Computed values

DFT (r2SCAN) gives triclinic Al3BS6 (P1) a formation energy of -1.00 eV/atom. DFT (r2SCAN) gives orthorhombic Li2Hg2AlP3 (Imm2) a magnetic moment of 0.00 μB/atom. r²SCAN+rVV10 gives rhombohedral K3Sb7 (R3m) a formation energy of -0.30 eV/atom. hybrid DFT (HSE06) predicts that SrGeSeS (P21/c) has a calculated band gap of 2.18 eV.